Simulation summary

[r²SCAN+rVV10 on r²SCAN geometries] aluminium (Fm-3m, cubic), cleavage through a sheet of Sc on Al sites in the (111) plane, 1 Sc per 4 primitive in-plane unit cells (planar density 3.63 × 10¹⁴ cm⁻²), electrically neutral cell, fracture plane between layers initially 2.30 Å apart (remark: not checked against measurements): change in the rigid work of separation per Sc atom (from the pure crystal's) = 0.08 eV, peak traction (in rigid separation, estimated at r2SCAN's peak opening) = 14.0 GPa, relative change in the peak traction (from the pure crystal's, estimated at r2SCAN's peak opening) = 0.0 %
[PBEsol on rescaled r²SCAN geometries] copper (Fm-3m, cubic), cleavage through a sheet of Sc on Cu sites in the (111) plane, 1 Sc per 4 primitive in-plane unit cells (planar density 4.52 × 10¹⁴ cm⁻²), electrically neutral cell, fracture plane between layers initially 2.06 Å apart (remark: not checked against measurements): change in the rigid work of separation per Sc atom (from the pure crystal's) = -0.36 eV, peak traction (in rigid separation, estimated at r2SCAN's peak opening) = 21.2 GPa, relative change in the peak traction (from the pure crystal's, estimated at r2SCAN's peak opening) = -10.4 %